Simulation summary

| Formula | Space group | Functional | Result | experimental value |
|---|---|---|---|---|
| Pd3Se2 | R32 | r2SCAN meta-GGA | volumetric mass density 8.38 g/cm^3; ΔE vs. competing phases 16 meV atom⁻¹; cohesive energy of the solid 3.78 eV per atom; DOS at the Fermi level 0.37 per eV per atom | - |
| CoSi9 | R-3m | r2SCAN meta-GGA | volumetric mass density 2.83 g/cm^3; cohesive energy of the solid 4.71 eV per atom; DOS at the Fermi level 0.24 per eV per atom | - |
| ordered InTe0.5S2.5 | P1 | r2SCAN+rVV10 | volumetric mass density 4.22 g/cm^3; ΔE vs. competing phases 86 meV atom⁻¹; cohesive energy of the solid 3.29 eV per atom | - |
| Ca2GaSnN3 | C2/m | r2SCAN meta-GGA | volumetric mass density 4.85 g/cm^3; ΔE vs. competing phases 81 meV atom⁻¹; cohesive energy of the solid 4.21 eV per atom | - |
| SrNbVO6 | P2_12_12_1 | r2SCAN+rVV10 | volumetric mass density 4.87 g/cm^3; ΔE vs. competing phases 27 meV atom⁻¹; cohesive energy of the solid 6.41 eV per atom | - |
| BiGa3O6 | C2/m | r2SCAN+rVV10 | volumetric mass density 6.67 g/cm^3; ΔE vs. competing phases 26 meV atom⁻¹; cohesive energy of the solid 4.81 eV per atom | - |
| RbTiCdAs2 | Pmmn | r2SCAN meta-GGA | volumetric mass density 4.77 g/cm^3; ΔE vs. competing phases 79 meV atom⁻¹; cohesive energy of the solid 3.12 eV per atom | - |
| NdMnN2 | I-42d | r2SCAN meta-GGA | volumetric mass density 6.98 g/cm^3; DOS at the Fermi level 0.024 per eV per atom | - |
| SmSF | Cmme | r2SCAN+rVV10 | volumetric mass density 4.88 g/cm^3 | SmSF (tetragonal PbFCl type, P4/nmm): density = 6.49 g/cm³ (X-ray density) |
| CuAuTa2Se5 | P2_1/m | r2SCAN+rVV10 | volumetric mass density 8.85 g/cm^3; ΔE vs. competing phases 69 meV atom⁻¹; cohesive energy of the solid 4.87 eV per atom; DOS at the Fermi level 0.28 per eV per atom | - |
| BaPoO3 | Imma | r2SCAN meta-GGA | volumetric mass density 7.72 g/cm^3; ΔE vs. competing phases -29 meV atom⁻¹; cohesive energy of the solid 4.50 eV per atom | - |
| calcite-type gallium orthoborate | - | r2SCAN meta-GGA | volumetric mass density 4.98 g/cm^3; cohesive energy of the solid 5.85 eV per atom | - |
| TaVWCrAgAl | P4/nmm | r2SCAN meta-GGA | volumetric mass density 10.85 g/cm^3; ΔE vs. competing phases 100 meV atom⁻¹; cohesive energy of the solid 5.16 eV per atom; DOS at the Fermi level 0.38 per eV per atom | - |
| Pb2S | P-3 | r2SCAN+rVV10 | volumetric mass density 8.75 g/cm^3; ΔE vs. competing phases 68 meV atom⁻¹; cohesive energy of the solid 3.47 eV per atom; DOS at the Fermi level 0.27 per eV per atom | - |
| Ge2S3 | Cmcm | r2SCAN+rVV10 | volumetric mass density 3.28 g/cm^3; cohesive energy of the solid 3.82 eV per atom | - |
| V2SiSe5 | P2_1/m | r2SCAN meta-GGA | volumetric mass density 4.85 g/cm^3; ΔE vs. competing phases 11 meV atom⁻¹; cohesive energy of the solid 4.14 eV per atom | - |
| LaTiAg6 | Pm | r2SCAN meta-GGA | volumetric mass density 8.72 g/cm^3; ΔE vs. competing phases 39 meV atom⁻¹; cohesive energy of the solid 3.35 eV per atom; DOS at the Fermi level 0.50 per eV per atom | - |
| As4Te4 | P2_1/c | r2SCAN meta-GGA | volumetric mass density 5.16 g/cm^3; ΔE vs. competing phases 43 meV atom⁻¹; cohesive energy of the solid 2.53 eV per atom | - |
| In2S3 (diindium trisulfide) | R-3 | r2SCAN meta-GGA | volumetric mass density 4.69 g/cm^3; cohesive energy of the solid 3.44 eV per atom | In2S3 (I41/amd): cohesive energy = 3.45 eV per atom (heats of formation); In2S3 (β, I41/amd): density = 4.613 g/cm³ (single crystal) |
| HfIrBe4 | F-43m | r2SCAN meta-GGA | volumetric mass density 10.38 g/cm^3; ΔE vs. competing phases 50 meV atom⁻¹; cohesive energy of the solid 5.30 eV per atom; DOS at the Fermi level 0.38 per eV per atom | - |
| Ni2Bi | I4/mmm | r2SCAN+rVV10 | volumetric mass density 11.93 g/cm^3; ΔE vs. competing phases 274 meV atom⁻¹; cohesive energy of the solid 3.85 eV per atom; DOS at the Fermi level 0.51 per eV per atom | - |
| Na4MoSe5 | P1 | r2SCAN meta-GGA | volumetric mass density 3.63 g/cm^3; ΔE vs. competing phases 51 meV atom⁻¹; cohesive energy of the solid 3.21 eV per atom | - |
| ordered Sc0.4Ga0.6N | P3m1 | r2SCAN meta-GGA | volumetric mass density 5.37 g/cm^3; ΔE vs. competing phases 34 meV atom⁻¹; cohesive energy of the solid 5.28 eV per atom; DOS at the Fermi level 0.06 per eV per atom | - |
| CaCoCrVSe6 | C2 | r2SCAN meta-GGA | volumetric mass density 4.90 g/cm^3; ΔE vs. competing phases 86 meV atom⁻¹; cohesive energy of the solid 3.96 eV per atom | - |
| CaIrGe2 | Cmcm | r2SCAN meta-GGA | volumetric mass density 8.24 g/cm^3; ΔE vs. competing phases 53 meV atom⁻¹; cohesive energy of the solid 4.86 eV per atom; DOS at the Fermi level 0.40 per eV per atom | - |
| RuPoBr6 | P2/c | r2SCAN+rVV10 | volumetric mass density 5.29 g/cm^3; ΔE vs. competing phases 105 meV atom⁻¹; cohesive energy of the solid 2.61 eV per atom; DOS at the Fermi level 0.47 per eV per atom | - |
| Sr3Cr2O7 | I4/mmm | r2SCAN+U | volumetric mass density 5.41 g/cm^3; ΔE vs. competing phases 6 meV atom⁻¹ | - |
| ZrMo2O7 | Pc | r2SCAN+rVV10 | volumetric mass density 5.58 g/cm^3; ΔE vs. competing phases 34 meV atom⁻¹; cohesive energy of the solid 6.39 eV per atom; DOS at the Fermi level 0.11 per eV per atom | - |
| Pd5Te3 | C2 | r2SCAN+rVV10 | volumetric mass density 9.28 g/cm^3; ΔE vs. competing phases 18 meV atom⁻¹; cohesive energy of the solid 4.07 eV per atom; DOS at the Fermi level 0.35 per eV per atom | - |
| MnP2O7 | Pa-3 | r2SCAN+U | volumetric mass density 3.11 g/cm^3; ΔE vs. competing phases 70 meV atom⁻¹ | - |
| HfFeSi3 | P63/mmc | r2SCAN meta-GGA | volumetric mass density 7.43 g/cm^3; ΔE vs. competing phases 403 meV atom⁻¹; cohesive energy of the solid 5.12 eV per atom; DOS at the Fermi level 0.50 per eV per atom | - |
| SiO2 (silicon(IV) oxide) | Ibam | r2SCAN meta-GGA | volumetric mass density 2.57 g/cm^3; ΔE vs. competing phases -386 meV atom⁻¹; cohesive energy of the solid 6.47 eV per atom | SiO2 (crystalline silica): density = 2.66 g/cm³; SiO2 (phase not stated): cohesive energy = 6.25 eV per atom (from heats of formation and atomization) |